First-principles data

## NaIr4GaAl2Ge (space group P4/nmm)
r2SCAN+rVV10 results
D_calc: 11.80 g/cm³
formation energy ΔEcp relative to the most competing phases: 41 meV atom⁻¹
cohesive energy per atom: 5.76 eV per atom
electronic DOS g(EF): 0.19 per eV per atom

## Mg₂RuZn₃ (space group R3̄m)
r2SCAN results
shear modulus μ: 49 GPa
modulus of elasticity in tension: 127 GPa

## CuGeSbI₃ (space group P3̄m1)
r2SCAN results
average volume per atom: 34.4 Å³/atom

## Ca₃YO₄ (space group P4/mmm)
r2SCAN results
average volume per atom: 13.7 Å³/atom

## Ti3CuBi (space group P4/nmm)
r2SCAN results
D_calc: 7.66 g/cm³
cohesive energy per atom: 4.20 eV per atom
electronic DOS g(EF): 0.791 per eV per atom

## zirconium molybdate (space group C2)
r2SCAN+rVV10 results
bulk modulus K: 74 GPa
experimental value: ZrMo2O8 (ε): bulk modulus 74 GPa

## Mg₂BN₂Br (space group P6̄m2)
r2SCAN+rVV10 results
D_calc: 2.96 g/cm³
formation energy ΔEcp relative to the most competing phases: 101 meV atom⁻¹
cohesive energy per atom: 4.70 eV per atom
experimental value: Mg2BN2Br (monoclinic): density 3.004 g/cm³ (powder, X-ray density)

## hexagonal epsilon-niobium nitride(101̄0) surface
r2SCAN results
WF: 3.42 eV
experimental value: NbN (phase not stated): work function 3.92 eV

## KLaCo₄Ge₂As₂ (space group P4/mmm)
r2SCAN results
largest atomic magnetic moment: 1.32 Bohr magnetons
μ0M: 0.00 T
absolute DOS spin polarization at EF: 0.00 %
E(lowest non-FM order) − E(FM): -33 meV per magnetic atom

## CsCuSnSe₃ (space group Cmcm)
r2SCAN+rVV10 results
bulk modulus K: 31 GPa

## ZrTi₂N₃ (space group P3̄m1)
r2SCAN results
D_calc: 6.13 g/cm³
formation energy ΔEcp relative to the most competing phases: 54 meV atom⁻¹
cohesive energy per atom: 6.80 eV per atom
electronic DOS g(EF): 0.36 per eV per atom

## BAsSe₃ (space group P2₁/c)
r2SCAN+rVV10 results
average volume per atom: 26.2 Å³/atom

## BaCaZn (space group P4/nmm)
r2SCAN results
electronic DOS g(EF): 0.89 per eV per atom

## TmRu (space group Pm3̄m)
r2SCAN results
D_calc: 12.20 g/cm³
formation energy ΔEcp relative to the most competing phases: -11 meV atom⁻¹
electronic DOS g(EF): 0.62 per eV per atom

## nickel disilicide (space group Fm3̄m), Hᵢ
r2SCAN results
binding energy of a single interstitial H atom: -1.75 eV
ΔV on adding one H atom: 1.0 Å^3
change in total magnetic moment of the cell on adding one H atom: 0.00 Bohr magnetons

## RbKTi₄W₁₀Bi₂ (space group P4/nmm)
r2SCAN+rVV10 results
remark: the magnetic order is undecided
largest atomic magnetic moment: 1.52 Bohr magnetons
μ0M: 0.06 T
absolute DOS spin polarization at EF: 6 %
E(lowest non-FM order) − E(FM): 0.0 meV per magnetic atom

## scandium molybdate (space group R3̄c)
HSE06 results
calculated E_gap: 5.10 eV

## Ti₅PtZn₂ (space group P4̄m2)
r2SCAN results
D_calc: 7.54 g/cm³
formation energy ΔEcp relative to the most competing phases: 114 meV atom⁻¹
cohesive energy per atom: 4.37 eV per atom
electronic DOS g(EF): 0.75 per eV per atom

## zinc-blende ruthenium nitride, no spin
r2SCANh results
calculated E_gap: 0.00 eV

## Si₂OTeF₄(010) surface (space group Cmcm)
r2SCAN+rVV10 results
surface energy σ: 0.13 J m-2

## tin tungstate(001) surface (space group P2₁/c)
r2SCAN results
surface energy σ: 0.16 J m-2

## Ta₄Fe₂Al (space group P6/mmm)
r2SCAN results
bulk modulus K: 181 GPa

## BaMg₅Ge₃ (space group Pnma)
HSE06 results
calculated E_gap: 0.00 eV

## AgNb₂O₆ (space group I222)
r2SCAN results
calculated direct band gap: 0.72 eV

## NbRhSn half-Heusler
r2SCANh results
calculated direct band gap: 1.64 eV
calculated SOC-corrected band gap: 1.33 eV
D_calc: 9.00 g/cm³
formation energy ΔEcp relative to the most competing phases: -185 meV atom⁻¹
experimental value: density 9.06 g/cm³ (AgAsMg type, powder, X-ray density)

## LiAl₂SbTe₂ (space group I4̄m2)
r2SCAN+D4 results
D_calc: 4.12 g/cm³
formation energy ΔEcp relative to the most competing phases: 18 meV atom⁻¹

## Pt2Ti13N12 (space group I4/mmm)
r2SCAN results
E_f: -1.76 eV per atom

## CaMg₂AsP (space group P3m1)
HSE06 results
calculated E_gap: 2.00 eV

## Li₃TlF₆ (space group P2₁/c)
a fit to the RPA's screening (on r2SCAN's bands) results
inverse screening radius: 1.40 Å⁻¹

## NiCuZn₂(102) surface (space group P4/mmm), slab: large
r2SCAN results
r2SCAN-calculated hydrogen adsorption energy ΔE_H: -0.58 eV
CH₃ adsorption energy (r2SCAN): 0.64 eV
ΔE(H*) − ΔE(CH₃*) computed with r2SCAN: -1.22 eV

## HfZrSe4 (space group P2/m)
r2SCAN+rVV10 results
shear modulus μ: 24 GPa
modulus of elasticity in tension: 59 GPa

## Ba₃PaTa₅O₁₈ (space group P321)
r2SCAN results
D_calc: 6.99 g/cm³
formation energy ΔEcp relative to the most competing phases: 34 meV atom⁻¹
cohesive energy per atom: 7.16 eV per atom